Computed values

compound; functional; remark; enthalpy change from reactants to products at 298 K [kJ mol⁻¹]
metathesis reaction IrHF₅ + AlH₃ → IrH₂F₄ + AlH₂F in the gas phase; PW6B95-D3(BJ)//ωB97X-D3(BJ); "not checked against measurements; a species has a lower, rearranged form; strong spin-orbit coupling is left out"; -325.9